Calculated properties

With SevenNet-0 (machine-learned potential), we obtain for orthorhombic ScTaN$_{2}$O in #46 (remark: doubtful; without LO-TO splitting) a top zone-centre optical mode of 791 1/cm.
Calculations on NaCl-type MgSe (ε_[111] = -2%, uniaxial) with DFT-HSE06 (remark: without LO-TO splitting) yield a top zone-centre optical mode of 189 1/cm.
With DFT-HSE06, we obtain for orthorhombic Ca$_{3}$In$_{2}$Al intermetallic in #65 (remark: without LO-TO splitting) a top zone-centre optical mode of 216 1/cm.
Calculations on rhombohedral ordered In$_{0.125}$Ga$_{0.375}$Al$_{0.5}$P in #160 with MACE-MPA-0 (machine-learned potential) (remark: without LO-TO splitting) yield a top zone-centre optical mode of 446 1/cm.
With DFT-PBEsol, we obtain for Hf2VCN2 in Cm (remark: without LO-TO splitting) a top zone-centre optical mode of 633 1/cm.
With DFT-HSE06, we obtain for hexagonal YAu$_{5}$ intermetallic in #191 (remark: without LO-TO splitting) a top zone-centre optical mode of 210 1/cm.
With HSE06+D3, we obtain for trigonal HfAs$_{2}$O$_{6}$F$_{2}$ in #164 (remark: without LO-TO splitting) a top zone-centre optical mode of 1061 1/cm.
With DFT-PBEsol, we obtain for orthorhombic RhNiAl$_{2}$ intermetallic in #65 (remark: without LO-TO splitting) a top zone-centre optical mode of 362 1/cm.